First-principles data

Cu₂PdCoN (P4/mmm, No. 123), (001) biaxial strain, ε = -3%
functional: DFT (PBEsol)
lowest optical phonon at the zone centre (negative if imaginary): 141.3 cm⁻¹

BiTeS2 (C2)
functional: rVV10
mean distance from the Bi site to its 3 nearest neighbours: 2.808 Å